Calculated properties

At the r2SCAN level, a vanadium-on-tungsten substitution in TaW2Mo2 intermetallic (R-3m) (sublattice concentration 1/14) shows a density of states within about 0.4 eV of the Fermi energy of 0.429 states/eV per atom.
According to PBEsol, cobalt cadmium nitride (Co3CdN) (Pm-3m) has a density of states within about 0.4 eV of the Fermi energy of 1.040 states/eV per atom, a spin polarization ratio near the Fermi energy of -40.29 % and a maximum atom-resolved spin moment of 1.003 μ_B.